Task: estimate the r²SCAN result for C15 NbCo2 (Fd-3m).
Answer: bulk modulus 211 GPa

Q: What does r²SCAN give for orthorhombic Y$_6$ZnS$_4$ (No. 63)?
A: The bulk modulus is 83 GPa.

Task: estimate the GGA-PBEsol result for hexagonal Ti$_2$Co$_3$Si (No. 194).
Answer: bulk modulus 222 GPa

Task: estimate the r²SCAN result for tetragonal Sc$_2$C$_3$ (No. 139).
Answer: bulk modulus 139 GPa

Q: What does r²SCAN give for orthorhombic Ti$_3$TaAl$_8$ (No. 44)?
A: The bulk modulus is 125 GPa.

Q: What does r²SCAN give for hexagonal LiBaSrBiSe (No. 186)?
A: The bulk modulus is 35 GPa.

Task: estimate the r²SCAN result for Cu3Tl2Sn (P6/mmm).
Answer: bulk modulus 67 GPa

Task: estimate the r²SCAN result for rhombohedral PdTe$_3$ (No. 166).
Answer: bulk modulus 61 GPa

Task: estimate the r2SCAN+rVV10 result for Hg2ScIn3Sn2S12 (Imm2).
Answer: bulk modulus 58 GPa

Task: estimate the r2SCAN+U result for orthorhombic NiTa$_2$O$_6$ (nickel tantalate) (No. 60).
Answer: bulk modulus 201 GPa

Q: What does r2SCAN+rVV10 give for monoclinic RbC$_8$Te (No. 12)?
A: The bulk modulus is 67 GPa.

Q: What does r²SCAN give for HfVB4 (Immm)?
A: The bulk modulus is 250 GPa.

Q: What does r²SCAN give for Ti7Nb2C6Sb2 (C2/m)?
A: The bulk modulus is 162 GPa.

Task: estimate the r²SCAN result for rhombohedral NaLi$_2$In$_3$Rh$_4$F$_{24}$ (No. 148).
Answer: bulk modulus 48 GPa

Q: What does r²SCAN give for tetragonal NaHf$_2$Al$_7$Si (No. 129)?
A: The bulk modulus is 82 GPa.

Task: estimate the r²SCAN result for hexagonal Sc$_3$Nb$_2$Si$_3$ (No. 193).
Answer: bulk modulus 128 GPa

Task: estimate the r²SCAN result for BaSrGeSi3 (Pnma).
Answer: bulk modulus 38 GPa

Q: What does r2SCAN+rVV10 give for cubic gallium arsenide?
A: The bulk modulus is 75 GPa.
Measurements on it find a bulk modulus of 74.8 GPa (single crystal, 300 K, from single-crystal elastic constants).

Task: estimate the r²SCAN result for tetragonal Be$_2$BPN$_4$ (No. 121).
Answer: bulk modulus 280 GPa

Q: What does r²SCAN give for rhombohedral Zn$_2$InTaO$_6$ (No. 146)?
A: The bulk modulus is 164 GPa.

Task: estimate the r²SCAN result for tetragonal Ti$_4$Ge$_4$AsTe$_3$ (No. 99).
Answer: bulk modulus 95 GPa

Task: estimate the r²SCAN result for rhombohedral ScHfTi$_2$N$_4$ (No. 160).
Answer: bulk modulus 262 GPa

Q: What does r2SCAN+U give for triclinic CuV$_2$O$_6$ (copper metavanadate) (No. 2)?
A: The bulk modulus is 68 GPa.

Q: What does r2SCAN+rVV10 give for hexagonal CsInB$_2$N$_2$ (No. 187)?
A: The bulk modulus is 40 GPa.

Q: What does r²SCAN give for tetragonal FeNi$_2$Zn (No. 139)?
A: The bulk modulus is 182 GPa.

Task: estimate the r²SCAN result for Ga2AlP3 (Cc).
Answer: bulk modulus 89 GPa

Task: estimate the r2SCAN+rVV10 result for tetragonal PtPb$_2$Bi$_2$ (No. 100).
Answer: bulk modulus 60 GPa

Q: What does r²SCAN give for tetragonal Ti$_2$RuO$_6$ (No. 136)?
A: The bulk modulus is 242 GPa.

Task: estimate the r²SCAN result for PdIn2 (Im-3m).
Answer: bulk modulus 89 GPa

Q: What does r²SCAN give for triclinic KNb$_{13}$O$_{33}$ (No. 1)?
A: The bulk modulus is 160 GPa.

Task: estimate the r2SCAN+rVV10 result for orthorhombic BaSiN$_2$ (No. 64).
Answer: bulk modulus 109 GPa

Q: What does r²SCAN give for MoO3 (Cc)?
A: The bulk modulus is 76 GPa.